DFT results

When an O atom (bonded to 3 In and 1 Zn; 3.99 Å from the defect) at interstitial H (charge -1; as a hydroxyl; nearest metals Ga at 2.4 Å, Zn at 2.5 Å, Zn at 2.5 Å, Zn at 2.9 Å and Ga at 3.1 Å) in InGaZnO4 (amorphous, low density, 5.53 g/cm³) is calculated with DFT-r2SCAN (remark: such values missed their lab check; a learned potential made the glass; it may ionize in a larger cell; metals trap two of the electrons, and in HSE06 such forms are almost never as stable as charge +1; includes a lasting rearrangement of the glass), the NQCC C_Q for ¹⁷O is 2.16 MHz and the η_Q is 0.59.